## tetragonal Fe₂TlS₂ (I4/mmm)
HSE06 results
density of states within about 0.4 eV of the Fermi energy: 0.269 states/eV per atom